Formula; Symmetry; Case; Theory; Result; measured
monoclinic Y6B7F6; No. 12; -; r2SCAN+rVV10, for the best-conducting or the mean polarisation; energy of the first plasmon for the polarisation of highest conductivity or averaged over polarisations 1.96 eV; -
orthorhombic NaGeNSe; No. 29; -; r2SCAN+rVV10; "crystallographic density D_x 4.38 g/cc; energy above the lowest-energy combination of other phases 33 meV/atom; atomisation energy per atom 3.83 eV/atom"; -
Li4(BH4)Cl3; P63mc; -; r2SCAN meta-GGA; net spin moment 0.00 μB per atom; -
orthorhombic HgTe2O5; No. 60; -; an independent-particle absorption spectrum (r2SCAN, shifted to HSE06's gap); "birefringence value (Δn) at λ = 589 nm 0.025; refractive index at a wavelength of 589 nm 2.15; computed optical absorption edge minus bandgap 0.48 eV"; -
tetragonal Y2HS2; No. 129; -; r2SCAN+rVV10; "transparency bandwidth above the lowest plasmon energy 0.00 eV; hyperbolic bandwidth 0.46 eV; C* 10; L* value 46; redness (a*) 10; b* component in CIE L*a*b* color space -1"; -
cubic CaLa3; No. 221; -; r2SCAN+rVV10; atomic volume 37.4 Å³ per atom; -
cubic Ti3AlC; No. 221; -; r2SCAN, for the best-conducting or the mean polarisation; energy of the first plasmon for the polarisation of highest conductivity or averaged over polarisations 17.05 eV; -
rhombohedral Pt2SbTe2; No. 160; -; r2SCAN+rVV10; "current spin polarization P (majority minus minority) 0.0 %; root-mean-square Fermi speed ⟨v_F²⟩^(1/2) 5.14 10⁵ m/s; lowest plasma frequency ω_p along any direction 2.29 eV; ρλ figure of merit 26.7 10⁻¹⁶ Ω m²; best-axis resistivity scaling figure of merit ρ_0 × λ 21.9 10⁻¹⁶ Ω m²; resistivity times electron mean free path along the axis where the product is largest 48.2 10⁻¹⁶ Ω m²"; -
tetragonal ZrI; No. 129; -; r2SCAN+rVV10, for the best-conducting or the mean polarisation; "interband onset energy (interband ε₂ = 1, best-conducting or average polarisation) 0.40 eV; energy of the first plasmon for the polarisation of highest conductivity or averaged over polarisations 1.31 eV"; -
hexagonal ScGe2Cl6F; No. 187; -; evGW0 from PBE; minimum vertical QP gap in eigenvalue-only self-consistent GW with fixed W (evGW0) 3.71 eV; -
In3I2Cl; Cmcm; -; r2SCAN+rVV10; "electron DOS mass 0.36 m_e; electron effective mass in the lightest direction 0.27 m_e; heaviest principal electron mass 0.38 m_e; splitting between the lowest and next conduction bands at the conduction band minimum 0.49 eV; DOS effective mass m_d* for holes 0.60 m_e; hole effective mass in the lightest direction 0.15 m_e"; -
monoclinic SiB3N3H4; No. 14; -; r2SCAN+rVV10; "modulus of rigidity 44 GPa; elastic modulus (E) 107 GPa"; -
triclinic VSeS3; No. 2; -; r2SCAN+rVV10; "separation ΔE between the top valence band and the next lower band at the hole band edge 0.06 eV; minimum interband spacing to the next-higher band over near-edge electron states 0.04 eV; smallest vertical energy distance from the hole band to the next band near the VB edge 0.02 eV"; -
rhombohedral LiNbMoO6; No. 146; -; r2SCAN, for one domain at 0 K; magnitude of the longitudinal piezoelectric coefficient d_33 along c 8.9 pC/N; -
trigonal CdSbAsO6; No. 149; -; HSE06 hybrid DFT; atomic volume 12.0 Å³ per atom; -
MgPd2Sn; Fm-3m; -; r2SCAN meta-GGA; r2SCAN square-wire resistivity ρ (w = 8 nm, T = 300 K) 23.2 micro-ohm cm; -
KBa3Bi4O12; R-3m; -; r2SCAN meta-GGA; formation energy per atom -1.82 eV/atom; -
trigonal AlSiS3; No. 162; -; r2SCAN+rVV10; atomic volume 19.6 Å³ per atom; -
rhombohedral LiBiTe2; No. 166; temperature: 300, doping: 20; r2SCAN with spin-orbit coupling; "electron conductivity effective mass m*_c (n = 10²⁰ cm⁻³, T = 300 K) 0.38 m_e; n-type PF_max (300 K, τ = 10 fs) 3.7 μW/(cm K²); doping-optimised n-type power factor along the most favourable axis at room temperature for a 10 fs scattering time 5.7 μW/(cm K²); conductivity effective mass at a hole concentration of 10²⁰ cm⁻³ and 300 K 0.86 m_e; (S²σ)_max for hole doping (CRTA, τ = 10 fs, T = 300 K) 33.7 μW/(cm K²); doping-optimized p-type power factor along the most favorable axis at room temperature for a 10 fs scattering time 36.2 μW/(cm K²)"; -
hexagonal BaTiO3; -; -; r2SCAN meta-GGA; formation energy per atom -3.40 eV/atom; BaTiO3 (P4mm): formation enthalpy -1659.8 kJ/mol (298 K)
monoclinic Ac2Te3Cl; No. 14; -; r2SCAN+D4; "crystallographic density D_x 7.38 g/cc; energy above the lowest-energy combination of other phases 4 meV/atom"; -
tetragonal CsNb2HO5; No. 76; -; r2SCAN meta-GGA; atomic volume 15.8 Å³ per atom; -
ZnIn2I4; P21; -; r2SCAN+rVV10; "orientation-averaged dn/dp 124.46 10⁻³ per GPa; maximum acousto-optic figure of merit M_2 for longitudinal waves 617.8 10⁻¹⁵ s³/kg; Brillouin figure (n⁷p²/ρv)_max 6061.3 10⁻⁹ m² s/kg"; -
tetragonal ThIrAu; No. 139; -; DFT (PBE); "crystallographic density D_x 15.91 g/cc; energy above the lowest-energy combination of other phases -34 meV/atom; atomisation energy per atom 6.38 eV/atom; DOS at the Fermi level 0.33 per eV per atom"; -
trigonal Li2PbS2; No. 164; -; r2SCAN+rVV10; "electron DOS mass 1.38 m_e; electron effective mass in the lightest direction 0.41 m_e; heaviest principal electron mass 0.57 m_e; splitting between the lowest and next conduction bands at the conduction band minimum 1.91 eV; DOS effective mass m_d* for holes 0.60 m_e; hole effective mass in the lightest direction 0.41 m_e"; -
rhombohedral YAuO2; No. 166; temperature: 300, grain: 20, mass of: Au, mass: 63.5; Boltzmann equation in r2SCAN, with Au's mass set to 63.5; "average lattice thermal conductivity at room temperature (BTE, r2SCAN) with the atomic mass of one element changed 5.50 W/(m·K); largest eigenvalue of κ_lat (r2SCAN, phonon BTE, T = 300 K, one element's mass altered) 5.95 W/(m·K); r2SCAN BTE phonon thermal conductivity κ_ph in the direction of poorest heat conduction at room temperature, with one element assigned a different mass 4.60 W/(m·K); κ_lat anisotropy ratio (max/min) at room temperature from the r2SCAN phonon BTE with mass substitution on a single element 1.29; r2SCAN BTE isotope-pure κ_ph at room temperature, averaged over directions, with one element assigned a different mass 5.50 W/(m·K); average phonon linewidth-to-frequency ratio at room temperature from the r2SCAN Boltzmann transport equation with the mass of one element modified 6.2 %"; -
orthorhombic Cs2ZrSeCl4; No. 63; -; r2SCAN meta-GGA; ε_s 11.0; -
orthorhombic LiAs; No. 19; -; r2SCAN meta-GGA; CBM effective mass 0.67 m_e; -
Zn2TeO3F2; P21/m; -; a learned potential, on a structure that the potential relaxed and DFT didn't; "mean atomic volume of the structure optimised with a machine-learned potential and not with DFT 13.74 Å³ per atom; energy of formation ΔE_f from a machine-learned interatomic potential at the geometry optimized with that potential rather than DFT -1.869 eV/atom; machine-learned force field energy above the hull of competing phases (MLFF-optimised geometry, not optimised by DFT) 49 meV/atom"; -
Na3HS; Cmcm; -; rev-vdW-DF2; computed electronic band gap 2.06 eV; -
CdAs2; I4122; -; HSE06 hybrid DFT; computed electronic band gap 0.93 eV; band gap 1.0 eV (298 K)
rhombohedral K2TeO3; No. 146; -; r2SCAN+rVV10; "crystallographic density D_x 3.48 g/cc; atomisation energy per atom 3.73 eV/atom"; -